Computed values

formula, system, theory, remark, ¹⁷O quadrupole coupling C_Q (eQV_zz/h) [MHz]
amorphous ternary oxide containing indium and zinc in a mole ratio of 1 to 2, "O atom (bonded to 2 In and 2 Zn; 2.43 Å from the defect) at interstitial H (charge -1; as H on metal; nearest metals Zn at 1.6 Å, In at 1.8 Å, Zn at 2.4 Å, Zn at 2.9 Å and Zn at 3.1 Å)", LAK on r2SCAN geometries, such values missed their lab check; a learned potential made the glass; usually not the lowest form at this charge, -2.51